Simulation summary

GGA-PBEsol gives Cd₂GeSiN₄ [#82] an electron effective mass of 0.21 m0.